Calculated properties

ordered VSi0.75Ge0.25 [R3] by rMGGAC => calculated band-gap energy 0.00 eV
SrPb4Se2S3 [Immm] by GAM => calculated band-gap energy 1.28 eV
Sn2Ge2SSe3 [Pm], biaxially strained by +3% in the (001) plane by DFT-HSE06 => calculated band-gap energy 1.48 eV
Nb4CSb2P [P-3m1] by DFT-PBEsol => calculated band-gap energy 0.00 eV
PtNi5 [P-6m2], biaxially strained by +1.5% in the (0001) plane by DFT-HSE06 => calculated band-gap energy 0.00 eV
SnI2 [R-3m], using the PbI2 cell parameters by DFT-HSE06 => calculated band-gap energy 2.45 eV; vs expt.: unstrained SnI2 (C2/m): band gap 2.4 eV
ZnIr2Sn2 [P-3m1] by r2SCAN+SOC => calculated band-gap energy 0.00 eV
Sr2Pt2Si3Ge3 [C2] by DFT-HSE06 => calculated band-gap energy 0.00 eV
Ti4Ta4Se3S [I4mm] by HSEsol => calculated band-gap energy 0.00 eV
cyclohexasulfur (S), at a pressure of 1 GPa by HSE06+D3 => calculated band-gap energy 3.23 eV; vs expt.: S (Fddd) at ambient pressure: band gap 2.5 eV
HfZrTiSSe5 [P1] by HSE06+D3(BJ) => calculated band-gap energy 0.48 eV
CsRbCa2Sb2 [P4mm] by DFT-PBEsol => calculated band-gap energy 1.60 eV
YScGe2 [Pm] by DFT (LDA) => calculated band-gap energy 0.00 eV
Li2YSbTe2Se2 [P2/m] by DFT (LDA) => calculated band-gap energy 0.54 eV
Zn2Al3 [R-3m] by DFT-PBEsol => calculated band-gap energy 0.00 eV
Mg2NbPb [C2/m] by r2SCAN+SOC => calculated band-gap energy 0.00 eV